Calculated properties

Q: What does r²SCAN+rVV10 give for the etch step (*O)3Hf(OH) + HF(g) + H2O(g) → (*O)3HfF + H2O(g) + H2O(g) (HF replacing OH, with H2O as the proton's relay; Hf in place of the reacting Si atom) on α-cristobalite SiO2(101) surface with 4.9 single silanols/nm² (1.63 nm² surface cell) (remark: the saddle may be that of another motion)?
A: The zero-point correction to the activation barrier (from an intermediate) is -0.04 eV and the ZPE correction to the transition-state energy relative to the separated reactants is 0.21 eV.

Task: estimate the r²SCAN+rVV10 result for the etch step (*Si)GeF3 + HF(g) + H2O(g) → *SiH + GeF4(g) + H2O(g) (HF breaking the last Ge-Si back bond, with H2O as the proton's relay; once the site has reacted with 2 HF) on Si0.5Ge0.5(100)-(2×1), with one H on each dimer atom (at a site where one Ge atom starts bonded to F at 1.72, F at 1.74, F at 1.74, Si at 2.39 Å, 1.22 nm² cell) (remark: one random arrangement of the alloy).
Answer: ΔE_ZPE for the barrier measured from the adsorbed state -0.12 eV, zero-point energy correction to the transition-state energy, relative to the separated reactants 0.06 eV, zero-point-energy correction to the reactant co-adsorption energy before reaction 0.18 eV and ZPVE correction to ΔE_rxn (separated products relative to separated reactants) 0.01 eV

Q: What does r²SCAN+rVV10 give for the etch step Cl2(g) → Cl (held as an anion, near the surface but with no covalent bond to it) + Cl (on a further Si and a further Si), with the surface's Si-Si parted (the first reaction of Cl2 near the Ge-Si back bond of (*Si)2(*SiCl)GeCl; Ge in place of the reacting Si atom) on Si(100) 2×1 with both atoms of every dimer bearing one Cl (1.18 nm² surface cell)?
A: The ΔE_ZPE for the barrier measured from the adsorbed state is 0.00 eV, the zero-point energy correction to the transition-state energy, relative to the separated reactants is 0.01 eV, the change in zero-point energy on adsorption, before reaction is 0.01 eV and the ΔZPE of reaction (separated reactants → product) is 0.03 eV.

Task: estimate the r²SCAN+rVV10 result for the etch step HCl(g) → Cl (on 2 Ni) + H (on 1 Si) (HCl breaking its H-Cl bond) on bare NiSi(010) slab (Miller indices referred to the Pnma cell with b shortest) (1.13 nm² surface cell) (remark: the surface is metastable, as it has a lower form).
Answer: ΔE_ZPE for the barrier measured from the adsorbed state -0.03 eV, zero-point energy correction to the transition-state energy, relative to the separated reactants -0.02 eV, change in zero-point energy on adsorption, before reaction 0.01 eV and ΔZPE of reaction (separated reactants → product) 0.05 eV

Task: estimate the r²SCAN+rVV10 result for the reaction N-H* + Ir(acac)3 → N-Ir(acac)2* + Hacac (first ligand exchange) on β-Si3N4(0001) with 6.0 surface NH2 and 6.0 surface NH species per square nanometre (1.50 nm² surface cell).
Answer: ZPE(TS) − ZPE(adsorbed state) -0.03 eV

Task: estimate the r²SCAN+rVV10 result for the reaction SiHCl3(g) → SiHCl2* + Cl* (dissociative adsorption) at the two atoms of one dimer (bare Si and bare Si) on Si(001)-(2×1) with spectator H adatoms and a single C atom buried directly below the reaction site (2.36 nm² surface cell).
Answer: ZPE(TS) − ZPE(adsorbed state) -0.01 eV, zero-point energy correction to the transition-state energy relative to the separated reactants 0.00 eV, zero-point vibrational contribution to ΔE_ads in the pre-reaction state 0.01 eV and ΔZPE of reaction (separated reactants → product) 0.03 eV

Q: What does r²SCAN+rVV10 give for the etch step *RuO + *O → RuO2(g) (the Ru is an adatom, and takes O from the terrace) on Ru(0001) bearing 1.0 terrace O per nm² (1.01 nm² surface cell) (remark: a structure isn't fully relaxed; the saddle may be that of another motion)?
A: The change in zero-point energy from initial state to transition state is -0.04 eV.

Q: What does r²SCAN+rVV10 give for the ligand transfer F* + TiCl4 → Cl* + TiFCl3, which hands Cl to a top Al atom (originally bonded to 2 O and 2 F) on fluorinated α-phase Al2O3(0001) with 10.2 F per square nanometre (1.37 nm² surface cell) (remark: the starting site has a lower form)?
A: The ΔE_ZPE for the barrier measured from the adsorbed state is -0.01 eV, the zero-point energy correction to the transition-state energy, relative to the separated reactants is 0.01 eV, the change in zero-point energy on adsorption, before reaction is 0.02 eV and the ZPVE correction to ΔE_rxn (separated products relative to separated reactants) is -0.01 eV.

Q: What does r²SCAN+rVV10 give for the reaction Cl* + H* → HCl(g) (recombinative desorption) at neighbouring atoms of two dimers in one row (Ge-Cl and Ge-H) on otherwise clean Ge(001)-2x1 strained in plane by +1.5% (2.64 nm² surface cell)?
A: The change in activation barrier due to zero-point energy is -0.07 eV and the ΔZPE of reaction (to separated products) is -0.05 eV.

Task: estimate the r²SCAN+rVV10 result for the ligand transfer F* + BCl3 → Cl* + BFCl2, which hands Cl to a top Sc atom (originally bonded to 5 F) on ScF3(100) at its fivefold site (1.62 nm² cell).
Answer: ΔE_ZPE for the barrier measured from the adsorbed state -0.01 eV, change in zero-point energy on adsorption, before reaction 0.04 eV and ZPVE correction to ΔE_rxn (separated products relative to separated reactants) 0.02 eV

Q: What does r²SCAN+rVV10 give for the etch step *IrCl3 + *Cl → IrCl4(g) (the Ir is an adatom, and takes Cl from the terrace) on Ir(111) bearing 1.0 terrace Cl per nm² (1.02 nm² surface cell)?
A: The change in zero-point energy from initial state to transition state is -0.01 eV.

Q: What does r²SCAN+rVV10 give for the reaction F* + H* → HF (ligand's removal by adsorbed hydrogen; following HF → F* + H*) on bare Mo(110) surface (1.12 nm² surface cell)?
A: The change in activation barrier due to zero-point energy is -0.08 eV and the ΔZPE of reaction (to separated products) is 0.03 eV.